gallium telluride (GaTe), two-dimensional (2D) nanosheet; DFT (PBE); average nearest-neighbor distance 2.587 Å; geometric thickness (center to center of the outermost atoms) 5.018 Å; lattice parameter a 4.133 Å; average Te-site bond length (3 nearest neighbors) 2.705 Å
CdZn2O3 (space group I-4m2, tetragonal), under biaxial strain of +1.5% in the (001) plane, other dimensions fixed; DFT (PBEsol); average nearest-neighbor distance 2.035 Å; minimum first-shell coordination distance d_min of O 2.001 Å; maximum first-shell O–neighbour separation r_max 2.207 Å
Ni4AgCuSn2 (space group P4/mmm, tetragonal), [100]–[001] shear strain: +1.5%; DFT (PBE); average nearest-neighbor distance 2.599 Å; minimum first-shell coordination distance d_min of Sn 2.574 Å; maximum first-shell Sn–neighbour separation r_max 3.177 Å
TlSbPBr (space group R3m, rhombohedral), under biaxial strain of +1.6% in the (0001) plane, other dimensions fixed; DFT (PBEsol); average nearest-neighbor distance 2.895 Å; minimum first-shell coordination distance d_min of Tl 3.106 Å; maximum first-shell Tl–neighbour separation r_max 3.220 Å
Ru3IrO8 (space group C2/m, monoclinic), under biaxial strain of +1.5% in the (001) plane, other dimensions fixed; DFT (r2SCAN); average nearest-neighbor distance 1.962 Å; minimum first-shell coordination distance d_min of Ru 1.956 Å; maximum first-shell Ru–neighbour separation r_max 2.017 Å
BiScS3, sheet; DFT (PBE); average nearest-neighbor distance 2.564 Å; geometric thickness (center to center of the outermost atoms) 7.037 Å; lattice parameter a 3.686 Å; lattice parameter b 14.30 Å; average Sc-site bond length (3 nearest neighbors) 2.505 Å
TiAg (space group Pm-3m, cubic), in the MgAg lattice; DFT (PBEsol); average nearest-neighbor distance 2.843 Å; average Ti-site bond length (8 nearest neighbors) 2.843 Å
magnetite (Fe3O4) (space group Fd-3m), +2% uniaxial strain along [001], other dimensions held; DFT (PBEsol); average nearest-neighbor distance 1.916 Å; minimum first-shell coordination distance d_min of O 1.868 Å; maximum first-shell O–neighbour separation r_max 2.061 Å